Calculated properties

compound; symmetry; case; functional; remark; result
Al5Ta3; Pmmm; -; rSCAN; -; electronic DOS in a window of about ±0.4 eV centered on the Fermi energy 0.451 states/eV per atom
Ti2ZrSSe5; P3m1; neutral Se interstitial, 36-atom cell; GGA-PBE; doubtful; electronic DOS in a window of about ±0.4 eV centered on the Fermi energy 0.353 states/eV per atom
W3ZrS8; P-6m2; Bi substituting for S (site 1 of 4), 1 in 24; optB88-vdW; -; electronic DOS in a window of about ±0.4 eV centered on the Fermi energy 0.270 states/eV per atom
Y3ThN4; Pm-3m; -; DFT-LDA; -; "electronic DOS in a window of about ±0.4 eV centered on the Fermi energy 0.175 states/eV per atom; ΔE_mix vs. Fm-3m ThN and Fm-3m YN 4.496 meV atom⁻¹"
Si4GeSn3; R3m; Vac_Si× defect (site 3 of 4), 32-atom host supercell; GGA-PBEsol; -; electronic DOS in a window of about ±0.4 eV centered on the Fermi energy 0.182 states/eV per atom
Nb4N5; I4/m; -; RPBE; -; electronic DOS in a window of about ±0.4 eV centered on the Fermi energy 0.234 states/eV per atom
InAs; R-3m; Fe_In defect, +0.8% (111) epitaxial strain, dopant fraction 1/16; LAK; doubtful: the k-mesh, or the interpolation on it, may be too coarse; electronic DOS in a window of about ±0.4 eV centered on the Fermi energy 0.478 states/eV per atom
Zr2S3Te; P3m1; P_S defect (site 1 of 3), (0001) biaxial strain ε_∥ = +3% (ordered-cell indexing), 16.7% P; SCAN; -; electronic DOS in a window of about ±0.4 eV centered on the Fermi energy 0.454 states/eV per atom
millerite (NiS); R3m; Cl_S defect, doped with 16.7% chlorine; GGA-PBEsol; -; electronic DOS in a window of about ±0.4 eV centered on the Fermi energy 0.630 states/eV per atom
Ga7AsSb6; Cm; P_Sb defect (site 3 of 6), 1 of 18 replaced; GGA-PBE; doubtful; electronic DOS in a window of about ±0.4 eV centered on the Fermi energy 0.049 states/eV per atom
Pt3Se2Te4; Cm; Bi_Te defect (site 1 of 4), doped with 4.17% bismuth; GGA-PBEsol; -; electronic DOS in a window of about ±0.4 eV centered on the Fermi energy 0.345 states/eV per atom
LaB4C2; Amm2; Zr_La defect, 1 of 4 replaced; GGA-PBE; -; electronic DOS in a window of about ±0.4 eV centered on the Fermi energy 0.200 states/eV per atom
AlCd2Ca2As; P-6; Ge_As defect (next to 3 Ca and 6 Cd), 1 of 6 replaced; GGA-PBEsol; -; electronic DOS in a window of about ±0.4 eV centered on the Fermi energy 0.272 states/eV per atom
SnTaSe4; P-3m1; Se_Sn× defect, 24-atom host supercell; optB88-vdW; -; electronic DOS in a window of about ±0.4 eV centered on the Fermi energy 0.321 states/eV per atom
Ni2B; I4/mcm; Vac_B× defect, 24-atom host supercell; GGA-PBEsol; -; electronic DOS in a window of about ±0.4 eV centered on the Fermi energy 0.715 states/eV per atom
Rh2P; Fm-3m; -; GGA-PBEsol; -; electronic DOS in a window of about ±0.4 eV centered on the Fermi energy 0.331 states/eV per atom
InTl5Y2; I4/mmm; Vac_In× defect, 32-atom host supercell; GGA-PBE; -; electronic DOS in a window of about ±0.4 eV centered on the Fermi energy 0.544 states/eV per atom
Pt2GeSi; Pmc2_1; -; WC; -; electronic DOS in a window of about ±0.4 eV centered on the Fermi energy 0.249 states/eV per atom
ZrNbC2; R-3m; neutral Zr vacancy, 28-atom cell; LAK; -; electronic DOS in a window of about ±0.4 eV centered on the Fermi energy 0.217 states/eV per atom
PtBaSb; P-6m2; Sb_i× defect, 24-atom host supercell; GGA-PBE; -; electronic DOS in a window of about ±0.4 eV centered on the Fermi energy 0.429 states/eV per atom
beta-tin Si; I41/amd; -; r2SCAN+rVV10; -; electronic DOS in a window of about ±0.4 eV centered on the Fermi energy 0.334 states/eV per atom
Sr5Sb2PO12; P-1; -; GGA-PBE; -; electronic DOS in a window of about ±0.4 eV centered on the Fermi energy 0.095 states/eV per atom
MgAu2; I4/mmm; Zn_Mg defect, doped with 20% zinc; WC; -; electronic DOS in a window of about ±0.4 eV centered on the Fermi energy 0.291 states/eV per atom
silver subfluoride (Ag2F); -; -; r2SCAN+D3(BJ); -; electronic DOS in a window of about ±0.4 eV centered on the Fermi energy 0.113 states/eV per atom
WMoAl10; P312; Sn substituting for Al (site 5 of 5), 1 in 30; GGA-PBEsol; -; electronic DOS in a window of about ±0.4 eV centered on the Fermi energy 0.201 states/eV per atom
Ti2CN; P4/mmm; Vac_C× defect, 32-atom host supercell; GGA-PBEsol; -; electronic DOS in a window of about ±0.4 eV centered on the Fermi energy 0.317 states/eV per atom
TiVO4; Cmmm; neutral O vacancy (next to 1 Ti and 2 V), 24-atom cell; GGA-PBE; -; "electronic DOS in a window of about ±0.4 eV centered on the Fermi energy 0.417 states/eV per atom; spin polarization near E_F 80.28 %; total magnetic moment per cell 5.999 μ_B; maximum local spin moment 1.345 μ_B"
ZrHf2CN; R3m; O_N defect, 1 of 7 replaced; LAK; doubtful: the average over energy may be far from the value at the Fermi level itself, and can even change the other way; electronic DOS in a window of about ±0.4 eV centered on the Fermi energy 0.446 states/eV per atom
ZrHf2Mg; Pmm2; Zr_Hf× defect (site 3 of 4), 24-atom host supercell; GGA-PBE; -; electronic DOS in a window of about ±0.4 eV centered on the Fermi energy 1.017 states/eV per atom
Mo; -; W_Mo defect, doped with 6.25% tungsten; GGA-PBEsol; -; electronic DOS in a window of about ±0.4 eV centered on the Fermi energy 0.642 states/eV per atom
Zr7HfN8; C2/m; H_i× defect, 32-atom host supercell; GGA-PBE; -; electronic DOS in a window of about ±0.4 eV centered on the Fermi energy 0.329 states/eV per atom
WNbSe4; P-6m2; vanadium atom occupying a W lattice site, 1 of 4 replaced; GFN1-xTB (tight binding); -; electronic DOS in a window of about ±0.4 eV centered on the Fermi energy 0.743 states/eV per atom